Simulation summary

* Ir10NiPt in I4/mmm, no. 139: PBEsol bulk modulus B 361 GPa
* TiIrPtCo in Pmmm, no. 47: PET-OMat-S (machine-learned potential) bulk modulus B 226 GPa